Calculated properties

Task: estimate the DFT (PBEsol) result for an AlCuAg(11-20) slab (P3m1, #156) (slab thickness = 7.0 Å).
Answer: work function 4.26 eV

Q: What does DFT (PBEsol) give for a CuCa2O3(0 0 1) slab (Immm, #71) (slab thickness = 6.0 Å)?
A: The work function is 2.71 eV.

Q: What does DFT (PBEsol) give for the (10-10) surface of nickeline (NiAs) (P63/mmc) (6.2 Å film)?
A: The work function is 4.97 eV.

Q: What does vdW-DF-C09 give for a VScSi4(1 1 0) slab (F222, #22) (slab thickness = 8.4 Å)?
A: The work function is 3.63 eV.

Task: estimate the DFT (PBEsol) result for a Ni2CoSi6(0 0 1) slab (Immm, #71) (slab thickness = 11.4 Å).
Answer: work function 4.91 eV

Task: estimate the DFT (LDA) result for a Nb2TaC3(0 0 1) slab (I4/mmm, #139) (slab thickness = 13.4 Å).
Answer: work function 3.92 eV

Task: estimate the DFT (r2SCAN) result for a hcp Al(10-10) slab (P6_3/mmc, #194) (slab thickness = 9.8 Å).
Answer: work function 4.07 eV
In experiments on Al (fcc, Fm-3m), the work function is 4.08 eV.

Task: estimate the DFT (PBEsol) result for an Al3Cu4(11-20) slab (R-3m, #166) (slab thickness = 5.4 Å).
Answer: work function 4.30 eV

Q: What does DFT (PBEsol) give for a film with its surfaces parallel to the (0001) planes of Li (ca. 10 Å thick, outermost lithium exchanged for silver)?
A: The work function is 4.05 eV.

Task: estimate the DFT (LDA) result for a film with its surfaces parallel to the (100) planes of ordered W0.5Mo0.5Si2 (t_film ≈ 8 Å, surface ∥ parent {001}_tet, Al replacing the outermost Si).
Answer: work function 3.48 eV

Task: estimate the DFT (PBEsol) result for the (10-10) surface of W2Mo (P-3m1) (15.4 Å film).
Answer: work function 4.41 eV

Task: estimate the DFT (r2SCAN) result for a bcc K(1 1 0) slab (slab thickness = 14.9 Å).
Answer: work function 2.37 eV
In the lab, it shows a work function of 2.39 eV (single crystal, (110) face).

Q: What does r2SCAN+rVV10 give for the (1 0 0) face of VO2(R) (slab thickness = 11.3 Å)?
A: The work function is 5.98 eV.
Experimentally, VO2 (P21/c) has a work function of 4.81 eV.

Task: estimate the DFT (PBEsol) result for the (11-20) surface of Sc2In (P63/mmc) (7.5 Å film).
Answer: work function 3.89 eV

Task: estimate the DFT (r2SCAN) result for a η-Sn4Au(0 0 1) slab (Ccce, #68) (slab thickness = 13.1 Å).
Answer: work function 4.37 eV

Q: What does DFT (PBEsol) give for a neutral antimony vacancy (V_Sb) (site 4 of 4) in a sheet of Sb4AsTe4Br (periodic cell with 20 atoms) (remark: doubtful)?
A: The work function is 4.94 eV.

Task: estimate the DFT (LDA) result for a PtMg2Si(10-10) slab (P6_3/mmc, #194) (slab thickness = 7.4 Å).
Answer: work function 3.84 eV

Q: What does DFT (PBE) give for a delta′-NbN(11-20) slab (slab thickness = 7.5 Å)?
A: The work function is 3.91 eV.
In the lab, NbN (phase not stated) shows a work function of 3.92 eV.

Task: estimate the DFT (PBE) result for the (110) surface of BaMg2N2 (P2/m) (10.7 Å film) (remark: doubtful: the cells may differ in a second way, such as a distortion that only some of them made, so their differences needn't come from the stated change).
Answer: work function 2.36 eV

Task: estimate the vdW-DF-C09 result for an Al2LaGe2(11-20) slab (P-3m1, #164) (slab thickness = 6.5 Å).
Answer: work function 3.56 eV

Task: estimate the DFT (PBEsol) result for a MoB4(1 1 0) slab (Immm, #71) (slab thickness = 7.6 Å).
Answer: work function 5.10 eV

Q: What does DFT (PBEsol) give for a neutral germanium vacancy (V_Ge) in a sheet of GeSb2SeTe3 (periodic cell with 28 atoms) (remark: doubtful)?
A: The work function is 5.17 eV.

Task: estimate the r2SCAN+rVV10 result for a film with its surfaces parallel to the (100) planes of Al3Zr (with a thickness of about 8 Å).
Answer: work function 4.31 eV

Q: What does DFT (PBE) give for a GaPtLi2(1 1 0) slab (F-43m, #216) (slab thickness = 4.2 Å)?
A: The work function is 3.45 eV.

Q: What does DFT (PBE) give for a Th2S3-type Ti2O3(1 0 0) slab (Pnma, #62) (slab thickness = 7.8 Å)?
A: The work function is 4.44 eV.
When Ti2O3 (R-3c) is measured, the work function is 3.9 eV (single crystal, (10-12) face, UHV cleaved).

Q: What does DFT (PBEsol) give for a NiPdGe(0 0 1) slab (P4/nmm, #129) (slab thickness = 18.9 Å)?
A: The work function is 4.43 eV.

Task: estimate the DFT (PBE) result for a PbAl(1 0 0) slab (C2/m, #12) (slab thickness = 15.8 Å).
Answer: work function 3.88 eV

Q: What does DFT (PBE) give for the (11-20) surface of Si2CGe (P3m1) (5.1 Å film)?
A: The work function is 4.84 eV.

Task: estimate the DFT (PBE) result for a film with its surfaces parallel to the (001) planes of CrP (ca. 9 Å thick, outermost phosphorus exchanged for arsenic) (remark: doubtful).
Answer: work function 4.82 eV

Q: What does DFT (PBEsol) give for an epsilon-TaN(10-10) slab (P-62m, #189) (slab thickness = 6.0 Å)?
A: The work function is 3.75 eV.
As measured, TaN (phase not stated) has a work function of 4.3 eV (film, approximate, gate metal).

Task: estimate the rev-vdW-DF2 result for a Cd3Sc(0001) slab (P6_3/mmc, #194) (slab thickness = 12.0 Å).
Answer: work function 4.09 eV

Task: estimate the DFT (PBE) result for a Ta2CAl(11-20) slab (R-3m, #166) (slab thickness = 9.2 Å).
Answer: work function 3.80 eV